Computed values

Ba$_{4}$SbBiO (1 0 0) surface (I4mm), 13.0 Å film; DFT-r2SCAN; surface energy σ: 0.63 J/m2